With r²SCAN+rVV10, we obtain for NiCu3O6 [Cmmm, no. 65] an average DOS within approximately ±0.2 eV of the Fermi level of 0.244 states/eV per atom, a spin polarization P close to the Fermi level of -18.39 % and a largest on-site spin moment of 0.948 μ_B.

With GGA-PBEsol, we obtain for Ba3SrCu4O8 [Cm] (+3% biaxial strain in the (010) plane) (remark: doubtful) a strain-induced change in total energy of 13.69 meV/atom.